Computed values

## Si dangling bond back-bonded to three N atoms near the interface of Si3N4 on the polar faces of Al0.25Ga0.75N, 5.1 Å into the amorphous Si3N4 from interface 2, the N face, (000-1), of Al0.25Ga0.75N against Si3N4, total charge 0, reaction: Si• + H2 → Si-H + H
r2SCAN + harmonic transition-state theory results
remark: one path at one site in one model; only H's modes are counted; no tunnelling; not checked against measurements
forward-rate isotope ratio, H over D, at T = 125 °C: 4.5
forward-rate isotope ratio, H over D, at T = 400 °C: 2.8
H/D KIE for the reverse step at 125 °C: 1.9
H/D KIE for the reverse step at 400 °C: 1.6

## clean Ru(0001), Cl atom (bonded to Nb, and to Ru of the surface; one of 2 alike) of intact adsorbed NbCl5, coverage 0.99 per nm²
RPBE ΔSCF on r2SCAN+rVV10 geometries results
remark: its lab check passed, but had no case like this
chlorine 2p3/2 electron binding energy below the Fermi level after calibration against a single experimental peak: 198.82 eV